r2SCAN run on normal spinel Mg2SnO4 (Fd-3m) finished: K_0 = 161 GPa